Simulation summary

Si(111) with one H on each top Si atom, etch step (*Si)3SiH + Br2(g) → (*Si)3SiBr + HBr(g) (Br2 replacing H), surface area of 1.15 nm² per cell
functional: RPBE//r²SCAN+rVV10
remark: not checked against measurements
E_ads of the reactant prior to reaction (more negative = stronger binding): 0.14 eV
ΔE_rxn (separated reactants → separated products, most favourable site found): -1.65 eV